r2SCAN+rVV10 run on monoclinic H₄ZnO₂F₂ [No. 12] finished: formation energy = -1.61 eV per atom